Computed values

We ran r2SCAN's harmonic phonons on wolframite-type ScNbO₄ and found that its zero-point shift of the gap at a fixed lattice, with r2SCAN's phonons is -584 meV and its shift of the gap at 300 K at a fixed lattice, with r2SCAN's phonons is -674 meV.

We ran r2SCAN's harmonic phonons on Ca2Si5N8 (Cc) and found that its zero-point shift of the gap at a fixed lattice, with r2SCAN's phonons is -451 meV and its shift of the gap at 300 K at a fixed lattice, with r2SCAN's phonons is -536 meV.

When Li2ZnSnS4 (Pc) is calculated with r2SCAN's harmonic phonons, the zero-point shift of the gap at a fixed lattice, with r2SCAN's phonons is -199 meV and the shift of the gap at 300 K at a fixed lattice, with r2SCAN's phonons is -372 meV.

We ran r2SCAN's harmonic phonons on rhombohedral ZnInAsSe (No. 160) and found that its zero-point shift of the gap at a fixed lattice, with r2SCAN's phonons is -39 meV and its shift of the gap at 300 K at a fixed lattice, with r2SCAN's phonons is -109 meV.

When zircon-type CaCrO₄ is calculated with r2SCAN's harmonic phonons, the zero-point shift of the gap at a fixed lattice, with r2SCAN's phonons is -495 meV and the shift of the gap at 300 K at a fixed lattice, with r2SCAN's phonons is -617 meV.

We ran r2SCAN's harmonic phonons on orthorhombic CaSnO₃ (No. 63) and found that its zero-point shift of the gap at a fixed lattice, with r2SCAN's phonons is -503 meV and its shift of the gap at 300 K at a fixed lattice, with r2SCAN's phonons is -623 meV.

When luzonite Ga3AlAs4 (P-43m) is calculated with r2SCAN's harmonic phonons, the zero-point shift of the gap at a fixed lattice, with r2SCAN's phonons is -43 meV and the shift of the gap at 300 K at a fixed lattice, with r2SCAN's phonons is -105 meV.